DFT results

optB88-vdW//rev-vdW-DF2 gives CH3 adsorbed on Ru(10-15) precovered with 1.8 (Cp) per nm² (1.69 nm² cell) (remark: the same calculation in rev-vdW-DF2 missed its lab check on clean surfaces; the clean surface's cell may differ in width) a change in adsorption energy from the clean surface (positive if weaker) of -0.02 eV.